Calculated properties

We ran GGA-PBEsol on S at the Σ5 (310)[001] symmetric tilt grain boundary in bcc W (one solute atom per 0.79 nm²) (remark: the same calculation in r2SCAN missed its lab check) and found that its segregation energy from a substitutional site in bulk W (negative if bound) (most stable site) is -2.76 eV.